Compound  Space group  Method  Remark  Result
L12 Fe<sub>3</sub>Pt  -  r2SCAN  doubtful: this method may have relaxed the cell to another structure than the given one  elastic constant C33 250.9 GPa; elastic constant C44 27.98 GPa
Nb<sub>2</sub>PtNiCu<sub>2</sub>Al<sub>2</sub>  No. 115  PBEsol  -  elastic constant C33 217.7 GPa; elastic constant C44 75.18 GPa; Poisson's ratio (Hill average) 0.392; longitudinal speed of sound in a polycrystal 5.209 km/s; transverse speed of sound in a polycrystal 2.200 km/s; elastic Debye temperature 306.6 K